When the P(S) defect in Mg2Cd3TeS4 in No. 119 is calculated with r2SCAN+rVV10, against HSE06's band edges, the defect acceptor level above the valence band edge is 0.44 eV and the distance of the deepest charge transition level from the closer band edge is 0.44 eV.
We ran r2SCAN, against HSE06's band edges on the Sr(Lu) defect in M'-LuTaO4 in No. 13 and found that its defect acceptor level above the valence band edge is 0.89 eV and its distance of the deepest charge transition level from the closer band edge is 0.89 eV.
We ran r2SCAN, against HSE06's band edges on the Tl(Si) defect in cubic perovskite SrSiO3 and found that its defect acceptor level above the valence band edge is 0.72 eV and its distance of the deepest charge transition level from the closer band edge is 0.72 eV.
We ran r2SCAN, against HSE06's band edges on the O(i) defect in InAl2P3 in No. 9 and found that its defect acceptor level above the valence band edge is 1.67 eV and its distance of the deepest charge transition level from the closer band edge is 0.65 eV.
We ran r2SCAN+rVV10, against HSE06's band edges on the Fe(Ga) defect in InGa2As3 in No. 9 and found that its defect acceptor level above the valence band edge is 0.64 eV and its distance of the deepest charge transition level from the closer band edge is 0.37 eV.
We ran r2SCAN, against HSE06's band edges on the Se(i) defect in FeGeSi30 in No. 1 and found that its defect acceptor level above the valence band edge is 1.15 eV.
We ran r2SCAN, against HSE06's band edges on Al on Ge's site in GeSiO4 in P3121 and found that its defect acceptor level above the valence band edge is 2.43 eV and its distance of the deepest charge transition level from the closer band edge is 2.43 eV.
We ran r2SCAN+rVV10, against HSE06's band edges on Ag on Al's site in In7AlAs8 in F-43m and found that its defect acceptor level above the valence band edge is 0.11 eV and its distance of the deepest charge transition level from the closer band edge is 0.22 eV.